Computed values

Sr2Ca3In2N3 (space group Cmmm), wavelength: 1064, thickness: 10 by r2SCAN+rVV10 → b* component in CIE L*a*b* color space -1, C* 1, solar-weighted absorptance of a planar surface 57 %, visible light transmittance of a film 10 nm thick 51 %, hyperbolic bandwidth 0.20 eV, ΔR between polarizations at 1064 nm 43 points
SrPd2Si2 (space group P4/nmm), wavelength: 633, thickness: 10 by PBEsol → b* component in CIE L*a*b* color space 15, C* 15, solar-weighted absorptance of a planar surface 32 %, visible light transmittance of a film 10 nm thick 45 %, hyperbolic bandwidth 0.00 eV, ΔR between polarizations at 633 nm 2 points
La4H9 (space group P4/mmm), wavelength: 633, thickness: 10 by r2SCAN+rVV10 → b* component in CIE L*a*b* color space 23, C* 25, solar-weighted absorptance of a planar surface 67 %, visible light transmittance of a film 10 nm thick 62 %, hyperbolic bandwidth 0.15 eV, ΔR between polarizations at 633 nm 2 points
Ta2CrB6 (space group P6/mmm), wavelength: 633, thickness: 10 by PBEsol → b* component in CIE L*a*b* color space 4, C* 5, solar-weighted absorptance of a planar surface 35 %, visible light transmittance of a film 10 nm thick 24 %, hyperbolic bandwidth 0.00 eV, ΔR between polarizations at 633 nm 6 points